Computed values

| crystal | symmetry | theory | remark | result |
|---|---|---|---|---|
| Ag$_3$AuCsP$_2$Rb | Cm | PET-OMat-S (machine-learned potential) | - | transverse elastic wave velocity in the polycrystal 0.844 km s⁻¹; Debye characteristic temperature from elastic data 88.26 K |
| TiAl3-type Pd3In | I4/mmm | DFT (LDA) | - | volume per atom 15.3 Å³ per atom |
| MoNiSi$_2$ | P4/nmm | DFT-PBEsol | - | lowest zone-center optical phonon frequency (negative if imaginary) 145.8 cm^-1 |
| Co$_2$Ge$_2$Sr | I4/mmm | hybrid DFT (HSE06) | - | calculated bandgap energy 0.00 eV |
| BaCl$_6$NiZn | P312 | DFT (r2SCAN) | without LO-TO splitting | highest-frequency Γ mode without LO–TO splitting 274 cm^-1 |
| ordered MgGe$_{0.5}$Si$_{0.5}$N$_2$ | I$\bar{4}$ | PET-OMAD-S+D3(BJ) (machine-learned potential) | - | shear modulus (VRH average) 83.71 GPa; Hill-averaged Young's modulus 215.5 GPa; C$_{11}$ 281.5 GPa; C$_{12}$ 101.8 GPa; C$_{13}$ 148.6 GPa; C$_{33}$ 179.6 GPa |
| N$_2$TaZr | P$\bar{6}$2m | DFT-PBEsol | - | volume per atom 11.3 Å³ per atom |
| CoIrW$_2$ | I4/mmm | DFT (LDA) | - | volume per atom 13.6 Å³ per atom |